Computed values

1. monoclinic ordered Ge0.5Si0.5P (Cm, monoclinic): PBE+D3(BJ) (remark: without LO-TO splitting) highest Γ-point phonon frequency 490 cm-1
2. 6H-CdI2 (P3m1): PET-OMAD-S+D3(BJ) (machine-learned potential) ΔE_f -0.88 eV/atom [measured: CdI2 (hexagonal): formation enthalpy = -203.3 kJ/mol (298 K)]
3. monoclinic InBiS3 (Cm, monoclinic): PBE+D3(BJ) atomic volume 23.6 Å3/atom
4. rhombohedral AuPd (R-3m, rhombohedral), (11-20) slab, 7.2 Å film: EAM (force field) surface formation energy 1.43 J/m2
5. BaSrPb2O6 (Imm2): DFT-PBEsol conduction-band effective mass 0.46 m0
6. orthorhombic Al3N2P (Imm2, orthorhombic), (100) slab, 5.0 Å film: DFT-PBE electron affinity (EA) 4.09 eV
7. beta-MoGe2 (I4/mmm), Ti substituting for Mo, 1 in 9: DFT-PBE mean density of states in a window of roughly ±0.4 eV centred on E_F 0.329 states/eV per atom
8. Sn4S5Se3 (Pm), sheet, 2 layers: HSE06@PBE (remark: doubtful) ionization energy 6.54 eV
9. Hf5C2N3 (R-3m): DFT-PBEsol calculated VBM–CBM gap 0.00 eV
10. MnP-type PtGe, (001) slab, 12.1 Å film: DFT (r2SCAN) mean density of states in a window of roughly ±0.2 eV centred on E_F 0.309 states/eV per atom
11. delafossite InCuO2, (10-10) slab, 6.8 Å film: revPBE+D3(BJ) calculated VBM–CBM gap 0.00 eV
12. Ti2Ag (I4/mmm): WC mean density of states in a window of roughly ±0.2 eV centred on E_F 0.721 states/eV per atom, average v_F 3.300 10⁵ m/s
13. monoclinic ordered Zr0.5Ti0.5O2 (P2_1/m, monoclinic), (010) slab, 5.4 Å film: DFT-PBEsol surface formation energy 1.10 J/m2
14. cubic ordered Zn0.25Cd0.75Se (P-43m, cubic): DFT (LDA) ΔE_f -0.57 eV/atom
15. hexagonal ordered ZnS0.5Se0.5 (P6_3mc, hexagonal), (10-10) slab, 6.7 Å film: DFT (LDA) (remark: doubtful: it includes the strain energy of another functional's geometry) surface formation energy 0.59 J/m2
16. zinc-blende SiGe (F-43m): BLYP atomic volume 23.4 Å3/atom